Computed values

Ga8As7P in F-43m, interstitial As, in the growth that favours it most by r2SCAN with HSE06 band edges -> formation energy at the VBM for charge state +1 3.23 eV, formation energy at the VBM for charge state 0 3.47 eV, formation energy at the VBM for charge state -1 4.40 eV
H1 Na1 O4 Se1 (10-2) surface in P2_1/c, #14, top layer a half-occupied layer of O, then H by r2SCAN -> specific surface energy 0.17 J m⁻²
o'-P2O5 in Pnma, N on O's site, site 4c at 0.23 0.25 0.01 by HSE06 -> E(0/-1) - E_VBM 2.12 eV, E_CBM - E(0/-1) 5.31 eV
LaInTeO6 in P-31c, (0001) surface, ending in half a plane of La over 3 O by r2SCAN -> surface relaxation Δz of the outer La atoms (relative to the slab center, outward positive) -0.61 Å
Bi1 S3 Sc1 in P2_1/m, #11, sulfur vacancy, Wyck. 2e, frac. coords [0.73, 0.25, 0.97] by r2SCAN+rVV10 with HSE06 band edges (remark: further charges may be stable) -> E(+2/0) - E_VBM 0.68 eV, E_CBM - E(+2/0) 1.13 eV
O3 W1 in Pbcn, #60, lithium in an interstitial position by DD-RSH-CAM -> E(+1/0) - E_VBM 3.75 eV, E_CBM - E(+1/0) 0.00 eV
Nb (211) surface, top layer a half-occupied layer of Nb, then Nb by r2SCAN -> surface relaxation Δz of the outer Nb atoms (relative to the slab center, outward positive) -0.30 Å
rutile SnO2 in P4_2/mnm, #136, bromine atom occupying an oxygen lattice site by r2SCAN with HSE06 band edges (remark: further charges may be stable) -> E_CBM - E(+1/0) 0.02 eV
Ba5 Ca1 Te6 (10-1) surface in C2/m, #12, top layer Te, then Ba5CaTe4 by r2SCAN+rVV10 -> surface relaxation Δz of the outer Te atoms (relative to the slab center, outward positive) -0.06 Å
Cu1 Li2 O8 W2 (2-10) surface in P-1, #2, top layer O (out of CuO4), then Li (out of LiO2), 2 O (out of LiO2), W, CuO3 (out of CuO4) and W, from the bulk band edges by r2SCAN -> electron affinity 5.77 eV
Co2 Ge2 Sr1 (001) surface in I4/mmm, #139, top layer a half-occupied layer of Sr, then Ge by r2SCAN -> isotropic part of the surface stress tensor (positive for tension) 0.9 N/m
Ba2LaTaO6 in C2/m, interstitial H, in the growth that favours it most by r2SCAN with HSE06 band edges -> formation energy at the VBM for charge state +1 -1.76 eV, formation energy at the VBM for charge state -1 5.84 eV